Calculated properties

Crystal & Space group & Theory & Remark & Result \\
\hline
AgPdLu₂ & P4/mmm & MACE-MPA-0 (machine-learned potential) & - & elastic tensor component C44 30.51 GPa; Poisson's ratio from the Hill-averaged bulk and shear moduli 0.332; longitudinal sound velocity vl (polycrystalline) 3.305 km/s; transverse elastic wave velocity in the polycrystal 1.658 km/s; Debye temperature (elastic) 198.8 K \\
TiScS & P4/nmm & SevenNet-0 (machine-learned potential) & - & elastic tensor component C44 20.22 GPa; Poisson's ratio from the Hill-averaged bulk and shear moduli 0.340 \\
SnHg₄Ge₃S₄ & P3m1 & PET-OMAD-S (machine-learned potential) & doubtful: it relaxed to a cell whose proportions differ from the given one's by over 8% & elastic tensor component C44 10.62 GPa; Poisson's ratio from the Hill-averaged bulk and shear moduli 0.364; longitudinal sound velocity vl (polycrystalline) 2.302 km/s; transverse elastic wave velocity in the polycrystal 1.064 km/s; Debye temperature (elastic) 126.2 K \\
MoNb₄C₂N₃ & P6̄m2 & MACE-MPA-0 (machine-learned potential) & - & elastic tensor component C44 99.16 GPa; Poisson's ratio from the Hill-averaged bulk and shear moduli 0.338; longitudinal sound velocity vl (polycrystalline) 8.442 km/s; transverse elastic wave velocity in the polycrystal 4.179 km/s; Debye temperature (elastic) 628.9 K \\
IrTi₃Nb₂ & R3̄m & SevenNet-0 (machine-learned potential) & - & elastic tensor component C44 39.95 GPa; Poisson's ratio from the Hill-averaged bulk and shear moduli 0.402; longitudinal sound velocity vl (polycrystalline) 4.912 km/s; transverse elastic wave velocity in the polycrystal 1.988 km/s; Debye temperature (elastic) 258.6 K \\
CoVSi & F4̄3m & DFT (PBEsol) & - & elastic tensor component C44 118.3 GPa; Poisson's ratio from the Hill-averaged bulk and shear moduli 0.272; longitudinal sound velocity vl (polycrystalline) 7.791 km/s; transverse elastic wave velocity in the polycrystal 4.363 km/s; Debye temperature (elastic) 615.9 K \\
TaZr₅C₂N₄ & P6̄m2 & PET-OMAD-S (machine-learned potential) & - & elastic tensor component C44 126.1 GPa; Poisson's ratio from the Hill-averaged bulk and shear moduli 0.241; longitudinal sound velocity vl (polycrystalline) 7.087 km/s; transverse elastic wave velocity in the polycrystal 4.139 km/s; Debye temperature (elastic) 600.2 K \\
LiNaTe & P4/nmm & PET-OMAD-S (machine-learned potential) & - & elastic tensor component C44 14.77 GPa; Poisson's ratio from the Hill-averaged bulk and shear moduli 0.245; longitudinal sound velocity vl (polycrystalline) 3.472 km/s; transverse elastic wave velocity in the polycrystal 2.017 km/s; Debye temperature (elastic) 229.6 K \\
Cu₂LaBaGe₂ & P3̄m1 & PET-OMat-S (machine-learned potential) & - & elastic tensor component C44 22.64 GPa; Poisson's ratio from the Hill-averaged bulk and shear moduli 0.346; longitudinal sound velocity vl (polycrystalline) 3.648 km/s; transverse elastic wave velocity in the polycrystal 1.770 km/s; Debye temperature (elastic) 204.2 K \\
K2TeBr4 & I4/mmm & PET-MAD-S 1.6 (machine-learned potential) & - & elastic tensor component C44 4.23 GPa; Poisson's ratio from the Hill-averaged bulk and shear moduli 0.279; longitudinal sound velocity vl (polycrystalline) 2.421 km/s; transverse elastic wave velocity in the polycrystal 1.341 km/s; Debye temperature (elastic) 134.6 K \\
GaBaAs & P3m1 & DFT (PBEsol) & - & elastic tensor component C44 38.20 GPa; Poisson's ratio from the Hill-averaged bulk and shear moduli 0.271; longitudinal sound velocity vl (polycrystalline) 3.604 km/s; transverse elastic wave velocity in the polycrystal 2.021 km/s; Debye temperature (elastic) 221.8 K \\
NbYb₆O₁₂ & R3̄ & MACE-MPA-0 (machine-learned potential) & - & elastic tensor component C44 29.27 GPa; Poisson's ratio from the Hill-averaged bulk and shear moduli 0.324; longitudinal sound velocity vl (polycrystalline) 3.724 km/s; transverse elastic wave velocity in the polycrystal 1.902 km/s; Debye temperature (elastic) 266.8 K \\
In₄Au₂Cu & R3̄m & PET-OMat-S (machine-learned potential) & - & elastic tensor component C44 21.23 GPa; Poisson's ratio from the Hill-averaged bulk and shear moduli 0.399; longitudinal sound velocity vl (polycrystalline) 2.951 km/s; transverse elastic wave velocity in the polycrystal 1.208 km/s; Debye temperature (elastic) 143.4 K \\
YGaN2 & P-4m2 & PET-MAD-S 1.6 (machine-learned potential) & - & elastic tensor component C44 48.20 GPa; Poisson's ratio from the Hill-averaged bulk and shear moduli 0.361; longitudinal sound velocity vl (polycrystalline) 6.083 km/s; transverse elastic wave velocity in the polycrystal 2.835 km/s; Debye temperature (elastic) 389.2 K \\
HgCdSe₂ & I4̄2d & DFT (PBEsol) & - & elastic tensor component C44 22.05 GPa; Poisson's ratio from the Hill-averaged bulk and shear moduli 0.370; longitudinal sound velocity vl (polycrystalline) 3.233 km/s; transverse elastic wave velocity in the polycrystal 1.466 km/s; Debye temperature (elastic) 160.9 K \\
BaLaIr & P3m1 & PET-MAD-S 1.6 (machine-learned potential) & - & elastic tensor component C44 12.31 GPa; Poisson's ratio from the Hill-averaged bulk and shear moduli 0.309; longitudinal sound velocity vl (polycrystalline) 2.624 km/s; transverse elastic wave velocity in the polycrystal 1.378 km/s; Debye temperature (elastic) 136.1 K \\
VGa₃O₇ & R3m & PET-OMat-S (machine-learned potential) & - & elastic tensor component C44 53.19 GPa; Poisson's ratio from the Hill-averaged bulk and shear moduli 0.328; longitudinal sound velocity vl (polycrystalline) 6.569 km/s; transverse elastic wave velocity in the polycrystal 3.327 km/s; Debye temperature (elastic) 478.7 K \\
Ta₂CuSb₃ & P4̄m2 & PET-OMat-S (machine-learned potential) & - & elastic tensor component C44 80.97 GPa; Poisson's ratio from the Hill-averaged bulk and shear moduli 0.257; longitudinal sound velocity vl (polycrystalline) 4.475 km/s; transverse elastic wave velocity in the polycrystal 2.559 km/s; Debye temperature (elastic) 311.5 K \\
AuAgSn & F-43m & DFT (PBEsol) & - & elastic tensor component C44 10.06 GPa; Poisson's ratio from the Hill-averaged bulk and shear moduli 0.462; longitudinal sound velocity vl (polycrystalline) 3.047 km/s; transverse elastic wave velocity in the polycrystal 0.809 km/s; Debye temperature (elastic) 98.50 K \\
Ni₂HfP₂ & P3̄m1 & PET-OMAD-S (machine-learned potential) & - & elastic tensor component C44 64.20 GPa; Poisson's ratio from the Hill-averaged bulk and shear moduli 0.327; longitudinal sound velocity vl (polycrystalline) 5.542 km/s; transverse elastic wave velocity in the polycrystal 2.809 km/s; Debye temperature (elastic) 390.1 K \\
BeCu2SiS4 & I-42m & PET-OMAD-S (machine-learned potential) & - & elastic tensor component C44 62.89 GPa; Poisson's ratio from the Hill-averaged bulk and shear moduli 0.295; longitudinal sound velocity vl (polycrystalline) 6.384 km/s; transverse elastic wave velocity in the polycrystal 3.442 km/s; Debye temperature (elastic) 451.6 K \\
KHSe & R3m & DFT (PBEsol) & - & elastic tensor component C44 9.60 GPa; VRH shear modulus G 5.50 GPa; VRH-averaged elastic modulus E 14.88 GPa; Poisson's ratio from the Hill-averaged bulk and shear moduli 0.352; longitudinal sound velocity vl (polycrystalline) 2.984 km/s; transverse elastic wave velocity in the polycrystal 1.426 km/s \\
AlTlCu₂Se₄ & I4̄ & SevenNet-l3i5 (machine-learned potential) & - & elastic tensor component C44 22.77 GPa; Poisson's ratio from the Hill-averaged bulk and shear moduli 0.361; longitudinal sound velocity vl (polycrystalline) 3.735 km/s; transverse elastic wave velocity in the polycrystal 1.743 km/s; Debye temperature (elastic) 201.9 K \\
PbGe3 & I-42d & PET-OMAD-S (machine-learned potential) & - & elastic tensor component C44 29.67 GPa; Poisson's ratio from the Hill-averaged bulk and shear moduli 0.294; longitudinal sound velocity vl (polycrystalline) 3.491 km/s; transverse elastic wave velocity in the polycrystal 1.885 km/s; Debye temperature (elastic) 209.0 K \\